Computed values

* CF$_{2}$ adsorbed on TiN(111) terminated by a complete F layer on the sites of the next N layer, coverage 1.08 per nm², intact: r²SCAN+rVV10 (remark: an idealized termination; a bond of the surface opens) shortest bond from adsorbate C to surface Ti 2.11 Å, largest Δd(C-F) on adsorption 0.008 Å